First-principles data

| Formula | Space group | Case | Method | Remark | Result |
|---|---|---|---|---|---|
| β-Si3N4(0001) with 6.0 NH2 and 6.0 NH per nm² | - | W atom (in Cl3H3N2W; bonded to N and 3 Cl, and to N of the surface) of the adsorbed product of the step N-WCl4* + N2H4 → N-WCl3(NHNH2)* + HCl (earlier: WCl5 binds at N-H and loses Cl as HCl), coverage 0.67 per nm² | HSE06 ΔSCF on r2SCAN+rVV10 geometries | its lab check passed, but had no case like this; its calibration, in a metal, may not carry over; the product may have lower forms; about the mean of a spin-split line; less sure for a transition metal in a compound | BE(W 4f7/2) relative to E_vac of the surface prior to adsorption (single-line experimental calibration) 37.27 eV |
| HfO₂ (hafnium dioxide) | Pca2₁, No. 29 | strontium–strontium complex (Sr_Hf–Sr_Hf), most favourable atomic arrangement for each defect charge | DFT (r2SCAN) | the supercell may bias an open shell's anisotropy; not checked against measurements | lowest principal elastic dipole moment at charge -1 and EF = Ev (positive sign: defect expands the lattice) 29.9 eV; elastic dipole tensor, middle principal component, q = -1, EF at VBM, positive if the defect expands the lattice 40.2 eV; maximum eigenvalue of the elastic dipole tensor Pij for q = -1 and EF = E_VBM (positive = expansive) 47.9 eV |
| second intermediate in the aqueous cleavage of the Si-H bond of SiH2(NH2)-H (a cluster model of hydrogen-rich nitride or polysilazane) by HF2⁻ | - | 3 further explicit waters, etchant at 1 mol/L, associative path; at this point: adduct | ωB97M-V/SMD//B3LYP-D4 | - | Wiberg index of the scissile Si–H bond to the leaving group 0.81; intrinsic atomic orbital partial charge on the central silicon atom 1.07 e; IAO atomic charge on the departing H atom -0.30 e |
| diamond-cubic Ge | Fd-3m | P on Ge's site next to Sb on Ge's site, in its lowest form at each charge | DFT (r2SCAN) | - | relaxation volume ΔV_rel of the 0 charge state 9.7 Å3; slope of the defect formation energy versus biaxial strain in the (001) plane (tensile positive) for charge state 0 -57 meV/%; dE_f/dε for uniaxial stress ∥ [110] (ε > 0 in tension, q = 0, min. over orientations) -57 meV/%; strain derivative of the defect formation energy for uniaxial stress along [110] (tensile strain positive), charge state 0, maximum over defect orientations 1 meV/% |
| W₂C (tungsten semicarbide) | P3̄1m, No. 162 | V_W–O complex | r2SCAN+rVV10 on rescaled r2SCAN geometries | not checked against measurements | log₁₀(N_vac/N_host) for a trapped O fraction of 0.5 at T = 100 °C -19.0; log₁₀(N_vac/N_host) for a trapped O fraction of 0.5 at T = 400 °C -10.6; log₁₀(N_vac/N_host) for a trapped O fraction of 0.5 at T = 800 °C -6.7 |
| argutite (germanium oxide) | - | platinum-for-germanium substitution (Pt_Ge), charge +1, spin 1/2, about D2h symmetry, nucleus: Ge with 6 O at 1.87 to 1.93 Å, 3.47 Å from the atom with the most spin, mean of 4 alike | hybrid DFT (HSE06) | the isotropic part lacks core polarization | ⁷³Ge Fermi contact hyperfine interaction 0.70 MHz; ⁷³Ge axial hyperfine parameter b (defined by A∥ = a + 2b) -0.03 MHz |
| O_i defect in amorphous In-Ga-Zn oxide, cation ratio In:Ga:Zn = 5:1:6 | - | site that relaxes to a peroxide ion in charge state 0, with one O bonded to two Zn at 1.97 and 1.99 Å and the second O to two In at 2.15 and 2.24 Å | DFT (r2SCAN) | a learned potential made the glass; not checked against measurements, and a related check on crystals missed; one site in one model; includes a lasting rearrangement of the glass | E(0/-2) - E_VBM 0.64 eV |
| amorphous In-Ga-Zn oxide (In:Ga:Zn = 1:2:1) | - | O atom (bonded to 1 In, 2 Ga and 1 Zn at 1.93 to 2.30 Å), defect-free, quenched sample 7 | r2SCAN with semicore states | such values missed their lab check; a learned potential made the glass | C_Q(¹⁷O) 1.08 MHz |